r²SCAN predicts that substitutional arsenic (As_Nb) in Nb (columbium) (space group Im-3m, No. 229) has a defect relaxation volume (216-site supercell) of -4.0 Å^3, a nearest defect atom–Nb distance of 2.86 Å and a QTAIM charge of the As defect atom of -1.26 e.
DFT-LDA gives PbSnO3 perovskite (stress-free, space group R3c, pseudocubic axes a ≤ b ≤ c) (remark: the same calculation in r2SCAN+rVV10 missed its lab check; the cell is polar, so this may be a frozen ferroelectric's response) a wavenumber of the soft transverse optical phonon polarised along a of 66 cm⁻¹, a wavenumber of the soft transverse optical phonon polarised along b of 66 cm⁻¹, a soft phonon frequency for polarization along c of 66 cm⁻¹, a soft-mode share of the a-axis lattice permittivity of 0.25, a soft-mode fraction of the ionic dielectric constant along b of 0.19 and a Δε_soft/ε_ion along c of 0.19.